{"formula": "YAl3N4", "sg": "Cm, no. 8", "case": "Ru_Y defect, atomically ordered alloy, each species in equilibrium with its pure elemental phase", "xc": "HSE06 hybrid DFT", "remark": "a hybrid suits this metal reservoir poorly; not checked against measurements", "formation energy ΔEf with the Fermi level at the center of the bandgap [eV]": 3.91, "most stable charge state with the Fermi level at midgap [e]": 1, "energy of formation for net charge +3 with the electron chemical potential at the VBM [eV]": 0.92, "energy of formation for net charge +2 with the electron chemical potential at the VBM [eV]": 0.93, "energy of formation for net charge +1 with the electron chemical potential at the VBM [eV]": 2.04, "energy of formation for net charge 0 with the electron chemical potential at the VBM [eV]": 4.18}
{"formula": "ZnInGaO4", "sg": "R3m, no. 160", "case": "B_Ga defect, using elemental reference phases for the atomic chemical potentials", "xc": "r²SCAN with HSE06 band edges", "remark": "not checked against measurements", "formation energy ΔEf with the Fermi level at the center of the bandgap [eV]": 0.79, "most stable charge state with the Fermi level at midgap [e]": 0.00}
{"formula": "alpha-GaN", "case": "Cu_Ga defect, using elemental reference phases for the atomic chemical potentials", "xc": "r²SCAN with HSE06 band edges", "remark": "not checked against measurements", "formation energy ΔEf with the Fermi level at the center of the bandgap [eV]": 4.17, "most stable charge state with the Fermi level at midgap [e]": -1}
{"formula": "zinc-blende GeSi", "sg": "F-43m", "case": "Pt on Ge's site, with the pure elements as reservoirs", "xc": "HSE06 hybrid DFT", "remark": "a hybrid suits this metal reservoir poorly; not checked against measurements", "formation energy ΔEf with the Fermi level at the center of the bandgap [eV]": 0.23, "most stable charge state with the Fermi level at midgap [e]": 0.00, "energy of formation for net charge +1 with the electron chemical potential at the VBM [eV]": 0.11, "energy of formation for net charge 0 with the electron chemical potential at the VBM [eV]": 0.23, "energy of formation for net charge -1 with the electron chemical potential at the VBM [eV]": 0.88, "energy of formation for net charge -2 with the electron chemical potential at the VBM [eV]": 1.91}
{"formula": "cubic GaSb", "case": "Si_i defect, using elemental reference phases for the atomic chemical potentials", "xc": "HSE06 hybrid DFT", "remark": "an unsure finite-size correction; a lower state may be missing; not checked against measurements", "formation energy ΔEf with the Fermi level at the center of the bandgap [eV]": 3.52, "most stable charge state with the Fermi level at midgap [e]": 2, "energy of formation for net charge +2 with the electron chemical potential at the VBM [eV]": 2.64, "energy of formation for net charge +1 with the electron chemical potential at the VBM [eV]": 3.23, "energy of formation for net charge 0 with the electron chemical potential at the VBM [eV]": 3.87}
{"formula": "hexagonal MoSi2", "case": "Li_i defect, using elemental reference phases for the atomic chemical potentials", "xc": "r²SCAN with HSE06 band edges", "remark": "an unsure finite-size correction; a lower state may be missing; not checked against measurements", "formation energy ΔEf with the Fermi level at the center of the bandgap [eV]": 4.30, "most stable charge state with the Fermi level at midgap [e]": 1}
{"formula": "sapphire (Al2O3)", "case": "K_i defect, using elemental reference phases for the atomic chemical potentials", "xc": "rev-vdW-DF2 with HSE06 band edges", "remark": "a lower state may be missing; not checked against measurements", "formation energy ΔEf with the Fermi level at the center of the bandgap [eV]": 9.34, "most stable charge state with the Fermi level at midgap [e]": 1}
{"formula": "fluorite CaF2", "case": "La_Ca defect, using elemental reference phases for the atomic chemical potentials", "xc": "HSE06 hybrid DFT", "remark": "a hybrid suits this metal reservoir poorly; not checked against measurements", "formation energy ΔEf with the Fermi level at the center of the bandgap [eV]": -1.54, "most stable charge state with the Fermi level at midgap [e]": 1, "energy of formation for net charge +1 with the electron chemical potential at the VBM [eV]": -6.26}